Task: estimate the r²SCAN result for orthorhombic Ba<sub>2</sub>MgCdTe<sub>4</sub> in Pmc2<sub>1</sub>, orthorhombic.
Answer: net magnetic moment 0.0 μB/atom

Task: estimate the r²SCAN result for Ruddlesden-Popper Sr<sub>2</sub>ZrO<sub>4</sub> in I4/mmm, tetragonal.
Answer: net magnetic moment 0.0 μB/atom

Q: What does r²SCAN give for tetragonal PbBi in P4/mmm, tetragonal?
A: The net magnetic moment is 0.0 μB/atom.

Q: What does r²SCAN give for tetragonal MgMoAl<sub>2</sub> in I4/mmm, tetragonal?
A: The net magnetic moment is 0.0 μB/atom.

Task: estimate the r²SCAN result for monoclinic Ta<sub>3</sub>WH<sub>4</sub> in P2/m, monoclinic.
Answer: net magnetic moment 0.0 μB/atom

Q: What does r²SCAN give for orthorhombic CeNiSi<sub>2</sub> in Cmcm, orthorhombic?
A: The net magnetic moment is 0.0 μB/atom.

Q: What does r2SCAN+rVV10 give for trigonal Zr<sub>2</sub>PCl<sub>2</sub> in P-3m1, trigonal?
A: The net magnetic moment is 0.0 μB/atom.

Task: estimate the r2SCAN+rVV10 result for orthorhombic TlCaBr<sub>3</sub> in Cmcm, orthorhombic.
Answer: net magnetic moment 0.0 μB/atom

Task: estimate the r²SCAN result for tetragonal RaV<sub>2</sub>N<sub>4</sub> in I4/mmm, tetragonal.
Answer: net magnetic moment 0.0 μB/atom

Q: What does PBE give for rhombohedral Sr<sub>3</sub>Au<sub>2</sub>Te<sub>2</sub> in R-3m, rhombohedral?
A: The net magnetic moment is 0.0 μB/atom.

Q: What does r²SCAN give for hexagonal YRh<sub>4</sub>Al<sub>6</sub> in P-6m2, hexagonal?
A: The net magnetic moment is 0.0 μB/atom.

Task: estimate the r²SCAN result for Li2CdGe3 in I-42d.
Answer: net magnetic moment 0.0 μB/atom

Q: What does r²SCAN give for cubic ScPt<sub>2</sub>Sn in Fm-3m, cubic?
A: The net magnetic moment is 0.0 μB/atom.

Task: estimate the r²SCAN result for tetragonal Tl<sub>4</sub>BaS<sub>3</sub> in I4/mcm, tetragonal.
Answer: net magnetic moment 0.0 μB/atom

Q: What does r2SCAN+rVV10 give for orthorhombic K<sub>2</sub>AgSb in Cmcm, orthorhombic?
A: The net magnetic moment is 0.0 μB/atom.

Task: estimate the r²SCAN result for orthorhombic MgBCH in Pmn2<sub>1</sub>, orthorhombic.
Answer: net magnetic moment 0.0 μB/atom

Task: estimate the r²SCAN result for monoclinic RuPdP<sub>6</sub> in C2/m, monoclinic.
Answer: net magnetic moment 0.0 μB/atom

Task: estimate the r²SCAN result for rhombohedral CeHgN<sub>2</sub> in R-3m, rhombohedral.
Answer: net magnetic moment 0.0 μB/atom

Q: What does r²SCAN give for ZnBeBr4 in I-4?
A: The net magnetic moment is 0.0 μB/atom.

Q: What does r²SCAN give for rhombohedral Mg<sub>3</sub>Al<sub>2</sub>C<sub>2</sub> in R-3m, rhombohedral?
A: The net magnetic moment is 0.0 μB/atom.

Task: estimate the r²SCAN result for NiP2 in Pnnm.
Answer: net magnetic moment 0.0 μB/atom

Q: What does HSE06 give for Ba2LuTaO6 in Fm-3m?
A: The net magnetic moment is 0.0 μB/atom.

Q: What does r²SCAN give for cubic Sc<sub>2</sub>NiPt in Fm-3m, cubic?
A: The net magnetic moment is 0.0 μB/atom.

Q: What does PBEsol give for Ti<sub>2</sub>GaN MAX phase?
A: The net magnetic moment is 0.0 μB/atom.

Q: What does r2SCAN+rVV10 give for rhombohedral Cs<sub>6</sub>PtPb<sub>8</sub> in R-3, rhombohedral?
A: The net magnetic moment is 0.0 μB/atom.

Task: estimate the r²SCAN result for cubic Laves phase CuBe<sub>2</sub>.
Answer: net magnetic moment 0.0 μB/atom

Q: What does r²SCAN give for cubic SnF<sub>2</sub> in Fm-3m, cubic?
A: The net magnetic moment is 0.0 μB/atom.

Q: What does HSE06+D3 give for trigonal Lu<sub>2</sub>CBr<sub>2</sub> in P-3m1, trigonal?
A: The net magnetic moment is 0.0 μB/atom.

Task: estimate the r²SCAN result for NbMoBeB2 in Cmcm.
Answer: net magnetic moment 0.0 μB/atom

Q: What does PBEsol give for Zr2V12P7 in P-6?
A: The net magnetic moment is 0.0 μB/atom.

Task: estimate the r²SCAN result for rhombohedral CsBaBi<sub>6</sub> in R-3m, rhombohedral.
Answer: net magnetic moment 0.0 μB/atom

Q: What does r²SCAN give for trigonal SrTe<sub>2</sub>O<sub>6</sub> in P3, trigonal?
A: The net magnetic moment is 0.0 μB/atom.